We ran r2SCAN meta-GGA on LaHg2 in P6/mmm, No. 191 and found that its product of bulk resistivity and electron mean free path is 13.3 10⁻¹⁶ Ω m², its ρλ figure of merit along the optimum axis is 8.5 10⁻¹⁶ Ω m², its highest ρλ among the transport axes is 18.6 10⁻¹⁶ Ω m² and its majority-minus-minority spin polarisation of the current is 12 %. We ran r2SCAN meta-GGA on the AlIBr2 (0001) surface in P3112, No. 151 (remark: perhaps lowered by a distortion) and found that its surface energy per unit area is 0.03 J m⁻². When FePO4 in Cmcm is calculated with r2SCAN+U, the enthalpy of formation is -2.19 eV atom⁻¹. In experiments on FePO4 (phase not stated), the formation enthalpy is -1297 kJ/mol. We ran r2SCAN meta-GGA on Mn3RuN in Pm-3m and found that its bulk modulus is 160 GPa.